When Rh₅Zn [P4/mmm] is calculated with hybrid DFT (HSE06), the elastic constant C33 is 332.4 GPa, the elastic constant C44 is 147.0 GPa, the Poisson's ratio (Hill average) is 0.278, the longitudinal speed of sound in a polycrystal is 5.897 km/s, the transverse speed of sound in a polycrystal is 3.271 km/s and the elastic Debye temperature is 455.2 K.
We ran DFT (PBEsol) on CaY₂Ru [P4/mmm] and found that its elastic constant C33 is 68.16 GPa, its elastic constant C44 is 18.29 GPa, its Drude plasma energy (mean over directions) is 3.082 eV, its Drude plasma energy (in the basal plane) is 2.756 eV, its Drude plasma energy (along c) is 3.648 eV and its resistivity times mean free path, ρλ (mean over directions) is 21.72 10⁻¹⁶ Ω m².
We ran DFT (PBEsol) on W₅Al [P4/mmm] and found that its elastic constant C33 is 316.8 GPa, its elastic constant C44 is 87.27 GPa, its Poisson's ratio (Hill average) is 0.345, its longitudinal speed of sound in a polycrystal is 4.789 km/s, its transverse speed of sound in a polycrystal is 2.331 km/s and its elastic Debye temperature is 312.7 K.
When Y₂Sb [P4/nmm] is calculated with HISS, the elastic constant C33 is 165.2 GPa, the elastic constant C44 is 38.93 GPa, the Poisson's ratio (Hill average) is 0.236, the longitudinal speed of sound in a polycrystal is 4.570 km/s, the transverse speed of sound in a polycrystal is 2.685 km/s and the elastic Debye temperature is 291.3 K.
When ordered MgSe₀.₅Te₀.₅ [I4̄2d] is calculated with DFT (PBEsol), the elastic constant C33 is 51.70 GPa, the elastic constant C44 is 19.37 GPa, the Poisson's ratio (Hill average) is 0.357, the longitudinal speed of sound in a polycrystal is 4.074 km/s, the transverse speed of sound in a polycrystal is 1.919 km/s and the elastic Debye temperature is 208.0 K.
We ran DFT (PBEsol) on Ca₃AgAl₃Sn₂ [P6̄2m] and found that its elastic constant C33 is 118.4 GPa, its elastic constant C44 is 50.95 GPa, its Poisson's ratio (Hill average) is 0.205, its longitudinal speed of sound in a polycrystal is 5.013 km/s, its transverse speed of sound in a polycrystal is 3.053 km/s and its elastic Debye temperature is 354.1 K.
We ran DFT (PBEsol) on HfNi₄Al₃ [P4/mmm] and found that its elastic constant C33 is 221.0 GPa, its elastic constant C44 is 98.37 GPa, its Poisson's ratio (Hill average) is 0.322, its longitudinal speed of sound in a polycrystal is 5.715 km/s, its transverse speed of sound in a polycrystal is 2.927 km/s and its elastic Debye temperature is 417.5 K.
When chalcopyrite magnesium silicon diphosphide is calculated with DFT (r2SCAN), the elastic constant C33 is 90.00 GPa, the elastic constant C44 is 57.47 GPa, the Poisson's ratio (Hill average) is 0.293, the longitudinal speed of sound in a polycrystal is 7.580 km/s, the transverse speed of sound in a polycrystal is 4.101 km/s and the elastic Debye temperature is 495.7 K.